BaSr2(O2)3 in P-1 was studied in r2SCAN, where its mass density equals 5.00 g/cm3, its ΔE vs. competing phases equals 10 meV atom⁻¹ and its cohesive energy (E_coh) equals 4.60 eV/atom.
Within r2SCAN, BeZnSi2As4 in I-42m is found to have a bulk modulus of 81 GPa.